Calculated properties

tetragonal ZrF4 (I4/mmm) by r²SCAN+rVV10 => theoretical smallest direct band-gap energy E_g,dir 5.40 eV
KCuTe (P63/mmc) by r²SCAN+rVV10 => theoretical smallest direct band-gap energy E_g,dir 1.12 eV
rhombohedral Cu3Ni4O7 (R3) by r2SCAN => theoretical smallest direct band-gap energy E_g,dir 0.51 eV
Pb2HfO4 (Aea2) by HSE06 => theoretical smallest direct band-gap energy E_g,dir 3.20 eV
rhombohedral CsTl4Br3Cl2 (R-3m) by HSE06 => theoretical smallest direct band-gap energy E_g,dir 3.33 eV
SrBe2N2 (I4/mcm) by HSE06 => theoretical smallest direct band-gap energy E_g,dir 3.26 eV
triclinic W2MoO2Br11 (P1) by r²SCAN+rVV10 => theoretical smallest direct band-gap energy E_g,dir 0.78 eV
monoclinic Cs3H2PO3(HPO3) (Cm) by r2SCAN => theoretical smallest direct band-gap energy E_g,dir 5.29 eV
PdPtF8 (C2) by HSE06 => theoretical smallest direct band-gap energy E_g,dir 2.54 eV
half-Heusler ScPdSb by HSE06 => theoretical smallest direct band-gap energy E_g,dir 1.44 eV
monoclinic Ba2Al2ZrO7 (C2/c) by r2SCAN => theoretical smallest direct band-gap energy E_g,dir 5.23 eV
rhombohedral Cu3ScS3 (R-3) by HSE06 => theoretical smallest direct band-gap energy E_g,dir 2.20 eV; vs experiment: Cu3ScS3 (trigonal, P-3): band gap 1.86 eV (thermal gap from conductivity)
Rb2Pt3Se4 (Fmmm) by HSE06 => theoretical smallest direct band-gap energy E_g,dir 2.20 eV, density ρ 6.93 g/cm³, energy relative to competing phases -29 meV atom⁻¹
hexagonal CsBeVO4 (P63) by r²SCAN+rVV10 => theoretical smallest direct band-gap energy E_g,dir 3.80 eV
rhombohedral CaSc2ZrO6 (R3) by HSE06 => theoretical smallest direct band-gap energy E_g,dir 6.30 eV
orthorhombic CaNH (Pnma) by HSE06 => theoretical smallest direct band-gap energy E_g,dir 3.47 eV
rhombohedral KNiAsO4 (R-3) by r²SCAN+U => theoretical smallest direct band-gap energy E_g,dir 3.77 eV
orthorhombic Cr2SbAsO6 (Pmc21) by HSE06 => theoretical smallest direct band-gap energy E_g,dir 2.53 eV
Ba2BiInSe5 (Cmc21) by PBE => theoretical smallest direct band-gap energy E_g,dir 1.24 eV
monoclinic CoCrO(PO4) (C2/m) by r²SCAN+U => theoretical smallest direct band-gap energy E_g,dir 1.63 eV
Cd2B2O5 (P-1) by HSE06 => theoretical smallest direct band-gap energy E_g,dir 4.38 eV
cubic Ba2CaMoO6 (Fm-3m) by HSE06 => theoretical smallest direct band-gap energy E_g,dir 3.51 eV
Li2SiH6 (P42/mnm) by HSE06 => theoretical smallest direct band-gap energy E_g,dir 3.75 eV
rhombohedral CaMgP2Se6 (R3) by HSE06 => theoretical smallest direct band-gap energy E_g,dir 3.08 eV